Calculations on Ba1 Cu3 O6 Sr2 (space group P6/mmm, hexagonal) with r2SCAN+U yield a magnetisation with non-collinear order allowed of 0.00 T and a net magnetisation per magnetic atom with non-collinear spins allowed of 0.00 μ_B.

Calculations on FeOF (iron(III) oxyfluoride) (space group P63/mmc, hexagonal) with r2SCAN+U yield a magnetisation with non-collinear order allowed of 0.00 T and a net magnetisation per magnetic atom with non-collinear spins allowed of 0.00 μ_B.

Calculations on Fe12 O20 Th1 (space group F23, cubic) with r2SCAN+U yield a magnetisation with non-collinear order allowed of 0.00 T and a net magnetisation per magnetic atom with non-collinear spins allowed of 0.00 μ_B.

Calculations on Bi5 Cs1 Fe6 O17 (space group C2, monoclinic) with r2SCAN+rVV10 yield a magnetisation with non-collinear order allowed of 0.00 T and an energy of the FM state above the lowest magnetic order (collinear or noncollinear) of 271 meV per magnetic atom.

Calculations on Fe3 Ir1 O6 (space group Ia-3, cubic) with r2SCAN yield a magnetisation with non-collinear order allowed of 0.00 T and an energy of the FM state above the lowest magnetic order (collinear or noncollinear) of 180 meV per magnetic atom.

With r2SCAN+rVV10, we obtain for Ba2 Cr3 Hg6 O24 Os4 Sc1 (space group R-3, rhombohedral) a magnetisation with non-collinear order allowed of 0.09 T and an energy of the FM state above the lowest magnetic order (collinear or noncollinear) of 125 meV per magnetic atom.

With r2SCAN+U, we obtain for MnO (manganous oxide) (space group P-6m2, hexagonal) a magnetisation with non-collinear order allowed of 0.00 T and a net magnetisation per magnetic atom with non-collinear spins allowed of 0.00 μ_B.

Calculations on CuFeO2 (copper(I) ferrite) (space group R-3, rhombohedral) with r2SCAN+U yield a magnetisation with non-collinear order allowed of 0.00 T and an energy of the FM state above the lowest magnetic order (collinear or noncollinear) of 191 meV per magnetic atom.